DFT results

Q: What does DFT (r2SCAN) give for cubic Y3GaN [Pm-3m, No. 221]?
A: The resistivity at 300 K is 27.0 μΩ cm.

Task: estimate the r²SCAN+U result for orthorhombic Sr2FeScO5 [Cmc2_1, No. 36] (absolute temperature 300 K).
Answer: frequency below which heat is carried (50%) 66 cm-1 and frequency below which heat is carried (90%) 222 cm-1

Task: estimate the r²SCAN+rVV10 and r²SCAN result for hexagonal CaSn2P2 [P6_3/mmc, No. 194].
Answer: strongest infrared line 259 cm-1, strongest infrared line's intensity 1796 km/mol, total infrared intensity 2170 km/mol and highest polar longitudinal frequency 333 cm-1

Task: estimate the DFT (r2SCAN) result for monoclinic Li2CoGeS4 [Pc, No. 7] (absolute temperature 300 K).
Answer: lattice thermal conductivity within one 100 nm grain (a) 5.6 W/(m K), lattice thermal conductivity within one 100 nm grain (b) 4.7 W/(m K) and lattice thermal conductivity within one 100 nm grain (c) 4.9 W/(m K)